First-principles data

a mean-field microkinetic model on r2SCAN+rVV10//rev-vdW-DF2 (worse than guessing on published processes) gives thermally activated ALD of Mo on molybdenum (110) with a MoO2(2,4-pentanedionate)2 half-cycle followed by the N2H4 half-cycle (doses: 10 Pa for 2 s then 100 Pa for 10 s, with 5 s purges, acac: acetylacetonate) (remark: this model missed its lab check; the model has no sink for the precursor's carbon, so any that stays limits growth; saturation is unsure, as dense layers rebuild the surface; no growth of Mo, with solid C favoured; that may be false, as this functional puts deposition too far uphill; not yet steady) a net per-cycle Mo growth at 100 °C of 0.00 atoms/nm².